Compound & Symmetry & Functional & Result & observed \\
\hline
Br3 V1 & C2/m, No. 12 & r²SCAN+U+rVV10 & ρ_calc 4.36 g/cm³ & Br3 V1 (R-3): density = 4.2 g/cm³ (293 K, pyknometry) \\
F7 Hf1 In1 & Amm2, No. 38 & DFT-HSE06 & magnetic moment per atom 0.00 μB per atom & - \\
hexagonal Tb2O3 & - & DFT-r2SCAN & ρ_calc 8.85 g/cm³; ΔE vs. competing phases 39 meV per atom & Tb2O3 (Ia-3): density = 7.87 g/cm³ \\
Mg1 Ni3 Sb3 V2 & Imm2, No. 44 & DFT-r2SCAN & ΔH_f -0.32 eV/atom & - \\